DFT results

When atomic C_ads on the (0001) face of Ru (P6_3/mmc, no. 194) (unreconstructed vicinal (01-19) surface with alternating A and B steps, mean terrace width 10.5 Å, C in an hcp site at the close-packed B step (triangular microfacet), bound to 1 step-edge and 2 terrace Ru atoms, one C per 8.1 Å of step length) is calculated with PBEsol (remark: not checked against measurements), the energy relative to its best terrace site is 0.26 eV.
When atomic Cl_ads on the (111) face of Cu (Fm-3m, no. 225) (unreconstructed stepped (332) surface, 11.7 Å wide terraces, close-packed B steps with triangular microfacets, Cl adsorbed in hcp hollows at the terrace center every 7.6 Å parallel to the step, each bound to 3 terrace Cu) is calculated with r²SCAN+rVV10 on rescaled PBEsol geometries (remark: not checked against measurements), the energy relative to its best terrace site is 0.01 eV.